Simulation summary

Mn2P2Sr (space group #139); HSE06 hybrid DFT; calculated band-gap energy: 1.08 eV